DFT results

compound & space group & functional & net magnetization [μ_B/atom] \\
\hline
EuRe₂ & Fd3̄m & r2SCAN & 0.00 \\
Cl₆MnSc & C2 & r2SCAN+U & 0.50 \\